Computed values

At the PET-OMAD-S+D3(BJ) (machine-learned potential) level, BaZrAsPO8 (Cm) (biaxial ε_∥ = -0.8%, (001) plane) shows an energy difference ΔE with respect to the unstrained lattice of 0.700 meV per atom and a mean in-plane normal stress in the tension-positive convention of -0.958 GPa.
According to r²SCAN+rVV10, CdSn2As2 (R-3m) has a cell parameter a of 4.044 Å, a unit cell dimension c of 25.66 Å, a mass density of 6.851 g/cm^3 and an average nearest-neighbor distance of 2.780 Å.
At the HISS level, Ni3Sn-type LaAl3 (P63/mmc) shows a computed band-gap energy of 0.00 eV.
At the PBEsol level, ZnO (P3m1) shows a lowest zone-centre optic mode frequency (negative when imaginary) of 55.18 cm-1.
According to r²SCAN, Ba2GaO3Cl (P4/nmm) has a m_e* of 0.39 m₀.
At the PBEsol level, Lu2SiS (R-3m) shows a bulk modulus B of 81 GPa.
At the B3LYP level, CdTiSeO6 (P312) shows an atomic volume of 11.9 Å3/atom.
According to HSE06, Pt5Pd (Cmmm) has a lowest zone-centre optic mode frequency (negative when imaginary) of 103.2 cm-1.
According to PBEsol+DMFT, CoNiW2As4 (P-3m1) (fixed CoNiW2P4 cell) has a max. long-lived d moment (PM state) of 0.065 μB, a largest instantaneous d-shell magnetic moment of 1.283 μB and a quasiparticle mass enhancement factor m*/m_b of 1.104.
According to PBEsol, Fe2Co (P-3m1) has a cell parameter a of 3.966 Å, a unit cell dimension c of 4.852 Å, a mass density of 8.575 g/cm^3 and an average nearest-neighbor distance of 2.424 Å.
At the LDA level, ZnWF6 (P312) (remark: doubtful: a missing or small moment may come from starting with too little spin, or none) shows an electronic density of states near the Fermi level (within about 0.2 eV) of 1.531 states/eV per atom.
According to optPBE-vdW, FePt2Ni (P4/mmm) has a lowest zone-centre optic mode frequency (negative when imaginary) of 92.76 cm-1.
At the OFR2 level, CsBiSe2 (R3m) shows a computed band-gap energy of 1.13 eV.
According to rVV10, RhClI2 (C2/m) has a formation energy per atom of -0.71 eV per atom.
According to r²SCAN, Rb2ZnCl4 (I4/mmm) (fixed Rb2CdCl4 cell) has an average nearest-neighbor distance of 2.731 Å and a mean Zn-site bond distance (CN = 6) of 2.528 Å.
According to HSE06, Cu2GaBS4 (I-4) (uniaxial strain ε = +1.5% along [100]) (remark: without LO-TO splitting) has a highest-frequency Γ mode without LO–TO splitting of 637 cm-1.
At the GLLB-SC level, InAlPAs (P3m1) shows a computed band-gap energy of 2.20 eV.
At the r²SCAN level, FeAgO4 (I-4) shows a formation energy per atom of -0.55 eV per atom.
According to HISS, BaMgTe2 (Pnma) has a computed band-gap energy of 2.64 eV.
According to r²SCAN, Al2AsSb (P3m1) (-0.5% biaxial strain in the (0001) plane) has a strain along the (0001) plane normal of 0.216 %.
At the r²SCAN level, Ba2IrZnN (P4/mmm) (uniaxial strain ε = -1% along [110]) shows a cell parameter a of 5.797 Å, a unit cell dimension c of 3.770 Å, a mass density of 7.161 g/cm^3, an average nearest-neighbor distance of 2.605 Å, a shortest center-to-vertex distance in the Ba coordination polyhedron of 2.898 Å and a longest Ba bond length in the first coordination shell of 2.898 Å.
According to vdW-DF3-opt2, Ba3SrMg2P4 (Cm) has a formation energy per atom of -1.07 eV per atom.
According to r²SCAN+D3(BJ)-ATM, CdGa4P4S (R3m) (remark: doubtful: it includes the strain energy of another functional's geometry) has a formation energy per atom of -0.57 eV per atom.
At the PBEsol level, BaZnO2 (P3121) (uniaxial strain ε = -2% along [1-100]) shows a lowest zone-centre optic mode frequency (negative when imaginary) of 68.52 cm-1.